Computed values

* tetragonal ZrO2 (zirconium oxide) [P42/nmc, #137]: SevenNet-0 (machine-learned potential) ΔE (vs. Pca21 phase) 18.33 meV per atom
* wurtzite-derived beryllium silicon nitride: r2SCAN ΔE (vs. Pca21 phase) -110.8 meV per atom
* orthorhombic CoAsS (cobalt arsenic sulfide) [Pmn21, #31], started as P21: PET-OMat-S (machine-learned potential) ΔE (vs. Pca21 phase) 9.70 meV per atom